[LAK on r²SCAN geometries] amorphous In-Ga-Zn oxide (In:Ga:Zn = 1:3:6), Zn atom (bonded to 4 O; 2.27 Å from the defect) at interstitial H (charge -1; as a hydroxyl; nearest metals Zn at 2.3 Å, Zn at 2.4 Å, Ga at 2.6 Å, Zn at 2.6 Å and In at 3.0 Å) (remark: such values missed their lab check; a learned potential made the glass; metals trap two of the electrons, and in HSE06 such forms are almost never as stable as charge +1; includes a lasting rearrangement of the glass): quadrupole coupling C_Q of ⁶⁷Zn = -27.4 MHz
[r2SCAN meta-GGA] amorphous gallium zinc oxide with an atomic Ga:Zn ratio of 1:1, Zn atom (bonded to 4 O at 1.94 to 2.01 Å) (the lower in coupling of 2 such), pristine, quenched model 8 (remark: such values missed their lab check; a learned potential made the glass): quadrupole coupling C_Q of ⁶⁷Zn = -13.7 MHz, field-gradient asymmetry η = 0.52
[r2SCAN meta-GGA] amorphous indium zinc oxide with an atomic In:Zn ratio of 1:3, Zn atom (bonded to 4 O at 2.00 to 2.08 Å), pristine, quenched model 5 (remark: such values missed their lab check; a learned potential made the glass): quadrupole coupling C_Q of ⁶⁷Zn = 13.0 MHz, field-gradient asymmetry η = 0.87
[HSE06 on r²SCAN geometries] amorphous gallium zinc oxide with an atomic Ga:Zn ratio of 1:5, Zn atom (bonded to 4 O at 1.92 to 2.13 Å), pristine, quenched model 4 (remark: such values missed their lab check; a learned potential made the glass): quadrupole coupling C_Q of ⁶⁷Zn = 21.0 MHz
[r2SCAN meta-GGA] amorphous In-Zn oxide (In:Zn = 1:5), Zn atom (bonded to 4 O; 2.72 Å from the defect) at interstitial H (charge -1; as a hydroxyl; nearest metals Zn at 2.4 Å, Zn at 2.4 Å, Zn at 2.4 Å, Zn at 2.6 Å and Zn at 2.7 Å) (remark: such values missed their lab check; a learned potential made the glass; metals trap two of the electrons, and in HSE06 such forms are almost never as stable as charge +1; includes a lasting rearrangement of the glass): quadrupole coupling C_Q of ⁶⁷Zn = 38.4 MHz, field-gradient asymmetry η = 0.45
[HSE06 on r²SCAN geometries] amorphous gallium zinc oxide with an atomic Ga:Zn ratio of 2:1, Zn atom (bonded to 4 O; 3.94 Å from the defect) at interstitial H (charge -1; as a hydroxyl; nearest metals Zn at 2.3 Å, Ga at 2.4 Å, Ga at 2.5 Å, Zn at 2.6 Å and Ga at 3.3 Å) (remark: such values missed their lab check; a learned potential made the glass; it may ionize in a larger cell; metals trap two of the electrons; the sign means little, as η is near 1): quadrupole coupling C_Q of ⁶⁷Zn = -8.3 MHz
[HSE06 on r²SCAN geometries] amorphous gallium zinc oxide with an atomic Ga:Zn ratio of 1:2, Zn atom (bonded to 4 O at 1.92 to 2.09 Å), pristine, quenched model 6 (remark: such values missed their lab check; a learned potential made the glass): quadrupole coupling C_Q of ⁶⁷Zn = 35.3 MHz
[HSE06 on r²SCAN geometries] amorphous In-Ga-Zn-O (In:Ga:Zn = 2:1:2), Zn atom (neighbours O at 1.90, 1.92 and 1.94 Å; nearest metal Zn at 2.77 Å; 2.52 Å from the defect) at an O vacancy (charge +2; the missing O was bonded to 2 In and 1 Zn; nearest metals In at 2.2 Å, In at 2.3 Å, Zn at 2.5 Å, Zn at 2.9 Å and Ga at 3.5 Å) (remark: such values missed their lab check; a learned potential made the glass): quadrupole coupling C_Q of ⁶⁷Zn = 52.0 MHz, field-gradient asymmetry η = 0.14
[r2SCAN meta-GGA] a-InGaZnO4 model prepared by cooling at 3 K/ps, Zn atom (neighbours O at 1.96, 2.02 and 2.03 Å; H at 1.61 Å; nearest metal Zn at 2.65 Å; 1.61 Å from the defect) at an O vacancy with one H 2.1 Å away (charge -1; as H on metal; the missing O was bonded to 2 In, 1 Ga and 1 Zn; the metals nearest to the vacant site are In at 1.3 Å, In at 2.1 Å, Ga at 2.3 Å, Zn at 2.7 Å and Ga at 3.4 Å) (remark: such values missed their lab check; a learned potential made the glass; metals trap two of the electrons, and in HSE06 such forms are almost never as stable as charge +1): quadrupole coupling C_Q of ⁶⁷Zn = -14.4 MHz, field-gradient asymmetry η = 0.26
[r2SCAN meta-GGA] amorphous In-Ga-Zn-O (In:Ga:Zn = 1:1:4), Zn atom (bonded to 3 O; to 4 O without the defect; 1.65 Å from the defect) at an O vacancy (charge 0; the missing O was bonded to 1 In and 3 Zn; nearest metals Zn at 1.5 Å, Zn at 1.6 Å, Zn at 1.6 Å, In at 2.4 Å and Zn at 3.6 Å) (remark: such values missed their lab check; a learned potential made the glass): quadrupole coupling C_Q of ⁶⁷Zn = -22.9 MHz, field-gradient asymmetry η = 0.83
[LAK on r²SCAN geometries] amorphous In-Ga-Zn oxide (In:Ga:Zn = 2:1:3), Zn atom (neighbours O at 1.98, 2.02, 2.05 and 2.36 Å; H at 1.72 Å; nearest metal Zn at 2.93 Å; 1.72 Å from the defect) at two interstitial H from a split H2 (charge 0; as one H on metal and a hydroxyl; the metals nearest to either H are Zn at 1.7 Å, Zn at 1.8 Å, Zn at 2.2 Å, In at 2.6 Å and In at 2.8 Å) (remark: such values missed their lab check; a learned potential made the glass): quadrupole coupling C_Q of ⁶⁷Zn = -7.4 MHz, field-gradient asymmetry η = 0.45